With HSE06//r2SCAN+rVV10, we obtain for β-Si₃N₄(101̄0) with 4.5 NH₂ and 4.5 NH per nm², after adsorbing 0.8 HF per nm² (1.32 nm² slab cell) a shift of the vacuum level from the unmodified surface, relative to the potential deep in the slab of -0.11 eV. With r2SCAN+rVV10, we obtain for Ge(111) with a full top-site H termination (one H per top Ge atom) after adsorbing 6.4 H per nm² (1.25 nm² slab cell) (remark: a rebuilt layer, which a real surface needn't reach; this method missed its lab check on level shifts) a shift of the vacuum level from the unmodified surface, relative to the potential deep in the slab of 0.00 eV. Calculations on initially bare rutile GeO2(110), after replacing 1.9 O per nm² by 2 Cl each (1.07 nm² cell) with RPBE//r2SCAN+rVV10 (remark: sensitive to the slab's thickness) yield a shift of the vacuum level from the unmodified surface, relative to the potential deep in the slab of 0.10 eV. Calculations on 4H-polytype SiC(0001̄) with a single H on each top C atom, after it has adsorbed 4.1 HF per nm² (0.98 nm² slab cell) with r2SCAN+rVV10 (remark: a rebuilt layer, which a real surface needn't reach; on the hexagonally stacked one of this polytype's two terraces; this method missed its lab check on level shifts) yield a shift of the vacuum level from the unmodified surface, relative to the potential deep in the slab of 1.28 eV. Calculations on Si(110), with one H on each top Si atom, after replacing 9.6 H per nm² by I (1.25 nm² cell) with HSE06//r2SCAN+rVV10 (remark: a rebuilt layer, which a real surface needn't reach; r2SCAN+rVV10 missed its lab check on level shifts) yield a shift of the vacuum level from the unmodified surface, relative to the potential deep in the slab of 0.68 eV. With rev-vdW-DF2//r2SCAN+rVV10, we obtain for initially clean MgO(100) with 8.5 adsorbed HBr molecules per nm² (1.41 nm² slab cell) (remark: a rebuilt layer, which a real surface needn't reach) a shift of the vacuum level from the unmodified surface, relative to the potential deep in the slab of 1.97 eV. Calculations on Cl-substituted α-quartz SiO₂(0001) (4.9 O nm⁻² removed from the clean siloxane surface, 2 Cl added per O removed) (1.44 nm² slab cell) with r2SCAN+rVV10 (remark: a rebuilt layer, which a real surface needn't reach) yield a shift of the vacuum level from the unmodified surface, relative to the potential deep in the slab of 0.07 eV. With rev-vdW-DF2//r2SCAN+rVV10, we obtain for the clean GaAs(110) surface after uptake of 1.5 Br atoms/nm² (1.35 nm² slab cell) (remark: r2SCAN+rVV10 missed its lab check on level shifts) a shift of the vacuum level from the unmodified surface, relative to the potential deep in the slab of 0.38 eV. With r2SCAN+rVV10, we obtain for F-substituted rutile SnO₂(110) (initially bare, 4.7 O/nm² replaced, 2 F per O) (1.29 nm² slab cell) (remark: sensitive to the slab's thickness) a shift of the vacuum level from the unmodified surface, relative to the potential deep in the slab of 1.60 eV. Calculations on a slab of AlN(0001) passivated with OH on ¾ of its uppermost Al atoms and H₂O on the remaining ¼, at an added HF coverage of 8.0 per nm² (1.00 nm² slab cell) with HSE06//r2SCAN+rVV10 (remark: a rebuilt layer, which a real surface needn't reach; the polar slab has an unscreened field; the starting surface has a lower form) yield a shift of the vacuum level from the unmodified surface, relative to the potential deep in the slab of 0.28 eV. With HSE06//r2SCAN+rVV10, we obtain for hydroxylated anatase TiO₂ (001) (4.7 terminal OH nm⁻²) loaded with 4.7 HF nm⁻² (1.28 nm² slab cell) (remark: a rebuilt layer, which a real surface needn't reach) a shift of the vacuum level from the unmodified surface, relative to the potential deep in the slab of -0.82 eV. With HSE06//r2SCAN+rVV10, we obtain for a rearranged form of bare monoclinic ZrO2(001), after replacing 0.9 O per nm² by S (1.07 nm² slab cell) a shift of the vacuum level from the unmodified surface, relative to the potential deep in the slab of 0.10 eV. With rev-vdW-DF2//r2SCAN+rVV10, we obtain for a rearranged form of hydroxylated tetragonal SrTiO3(001), SrO-ended, with OH that bridge two Sr and lattice OH, after adsorbing 5.0 HCl per nm² (1.21 nm² cell) (remark: a rebuilt layer, which a real surface needn't reach) a shift of the vacuum level from the unmodified surface, relative to the potential deep in the slab of 1.46 eV.